According to HSE06 ΔSCF on r2SCAN+rVV10 geometries, a surface Si atom (bonded to O and 2 C, and to F of the adsorbate; 1.4 Å below the adsorbate-free surface's top heavy atom; one of 2 alike) beside reacted ClF3 (split into CH3Cl (with CH3 from the slab, with no bond to the surface), CH3F (with CH3 from the slab, with no bond to the surface) and 2 × F (on Si)) on (101) surface of α-cristobalite SiO2 bearing 2.4 trimethylsiloxy and 2.4 OH groups per square nanometer (coverage 0.61 per nm²) (remark: its lab check passed, but had no case like this; one of several forms of this termination; other products may be lower) has a Si 2p3/2 core-level binding energy (CLBE, from the surface's pre-adsorption vacuum level, aligned to one measured peak) of 106.89 eV and a Si 2p3/2 CLS relative to the substrate component of -0.98 eV.
According to HSE06 ΔSCF on r2SCAN+rVV10 geometries, a surface Si atom (bonded to 3 Si, and to O of the adsorbate; 0.4 Å below the adsorbate-free surface's top heavy atom) beside intact adsorbed EtCOOH on unpassivated silicon (100) in the p(2×2) tilted-dimer structure (coverage 0.85 per nm²) has a Si 2p3/2 core-level binding energy (CLBE, from the surface's pre-adsorption vacuum level, aligned to one measured peak) of 104.71 eV and a Si 2p3/2 CLS relative to the substrate component of 0.41 eV.